Simulation summary

PBEsol ΔSCF on r2SCAN+rVV10 geometries run on bare monoclinic HfO2(001), surface Hf atom (bonded to 4 O and 2 H; 0.9 Å below the adsorbate-free surface's top heavy atom) beside reacted SiH4 (split into SiH3 (on Hf and O) and H (on Hf)), coverage 0.95 per nm² (remark: its lab check passed, but had no case like this; the surface is metastable, as it has a lower form; its calibration, in a metal, may not carry over; other products may be lower; less sure for a transition metal in a compound) finished: Hf 4f7/2 BE (vs. E_vac of the adsorbate-free surface, one-point calibration to experiment) = 21.66 eV